Simulation summary

| Compound | Symmetry | Case | Functional | Remark | Result |
|---|---|---|---|---|---|
| orthorhombic barium fluoride | - | barium vacancy (V$_{Ba}$), optimal growth conditions for forming the defect | r2SCAN with HSE06 band edges | - | formation energy with Fermi level in mid gap -2.63 eV |
| NdEr$_{3}$S$_{6}$ | P2$_{1}$/m | antisite erbium on the neodymium sublattice (Er$_{Nd}$) | DD-RSH-CAM | 4f levels left out | transition level above valence band (+2/0) 0.37 eV; transition level below conduction band (+2/0) 1.73 eV |
| niobium tetratelluride | P4/ncc | (110) slab, terminated by 2 Te over Te | r2SCAN+rVV10 | - | work function 4.67 eV |
| Eu$_{2}$Os$_{3}$B$_{5}$ | C2 | (20-1) slab, terminated by a half layer of B over Eu | r2SCAN | - | surface energy 1.85 J/m² |
| Ba$_{5}$Hf$_{4}$S$_{13}$ | I4/mmm | (100) slab, terminated by Ba$_{5}$Hf$_{4}$S$_{13}$ over Ba$_{5}$Hf$_{4}$S$_{13}$, from the bulk band edges | r2SCAN+rVV10 | - | ionization potential 5.01 eV |
| Cu$_{2}$HgGeSe$_{2}$S$_{2}$ | C2 | mercury vacancy (V$_{Hg}$), optimal growth conditions for forming the defect | r2SCAN with HSE06 band edges | - | formation energy with Fermi level in mid gap 1.26 eV |
| orthorhombic-I ZrO2 | Pbca | Nb on Zr's site | r2SCAN with HSE06 band edges | - | zero phonon line (hole capture at charge 0) 3.92 eV; relaxation energy (hole capture at charge 0) 0.84 eV; mean phonon energy (hole capture at charge 0) 76 meV; lower bound on the Huang Rhys factor (hole capture at charge 0) 11.0; classical barrier to nonradiative capture (hole capture at charge 0) 2.84 eV; emission peak if radiative (hole capture at charge 0) 3.08 eV |
| brannerite-type zinc metavanadate | C2/m | nitrogen replacing oxygen (N$_{O}$), on the 4i (0.35, 0, 0.89) site | r2SCAN with HSE06 band edges | - | transition level above valence band (+3/+2) 1.57 eV; transition level below conduction band (+3/+2) 2.25 eV |